First-principles data

CdGeI$_4$ (C2/m, no. 12) was studied in r²SCAN+rVV10, where its V$_{zz}$(Cd) equals 0.26 ×10²¹ V/m², its asymmetry parameter of the electric field gradient at Cd equals 0.22, its V$_{zz}$(Ge) equals 0.42 ×10²¹ V/m², its asymmetry parameter of the electric field gradient at Ge equals 0.21, its Ge NQCC (absolute value) equals 1.99 MHz and its highest Ge NQR frequency equals 0.331 MHz.

Within r2SCAN, V$_3$Ir$_7$ (C2/m, no. 12) is found to have a volume-specific absorption cross-section σ$_{abs}$/V of a small sphere in H₂O (400–700 nm) of 6.4 μm²/μm³ and a volume-specific absorption cross-section σ$_{abs}$/V of a small sphere in H₂O (700–1350 nm) of 2.4 μm²/μm³.

La$_3$InO$_6$ (Cmc2$_1$, no. 36) was studied in HSE06, where its computed E$_g$^dir equals 4.41 eV and its computed band gap in the presence of spin-orbit coupling equals 4.25 eV.

Within r2SCAN, Ba$_2$Ir$_3$ZnSn$_4$ (P$\bar{4}$m2, no. 115) is found to have a width of the hyperbolic region of 0.00 eV and an avg. Im ε$_{inter}$ for λ from 800 to 2500 nm of 33.

Within r²SCAN+U+rVV10 shifted to the HSE06 gap, NiGa$_2$Cl$_8$ (C2/c, no. 15) is found to have a refractive index at 589 nm normal to the bc plane of 1.78, a n$_b$(589 nm) of 1.81 and a real part of the refractive index for E ∥ c at 589 nm of 1.83.

Ta$_5$Nb$_4$Rh$_2$ (C2/m, no. 12) was studied in r2SCAN, where its imaginary part of the interband dielectric function at 3 eV equals 16 and its imaginary part of the interband dielectric function at 5 eV equals 14.

MoP$_2$O$_7$ (P2$_1$/c, no. 14) was studied in r²SCAN+U, where its magnetic moment at the Mo site equals 1.12 μB.

Within r2SCAN, TlPbAs3S6 (Fdd2) is found to have a pressure derivative of the band gap of -104 meV/GPa, a computed volume deformation potential of the band gap a$_V$ of 1.89 eV, a computed volume deformation potential of the minimum direct band gap of 1.79 eV and an incompressibility K of 18.2 GPa.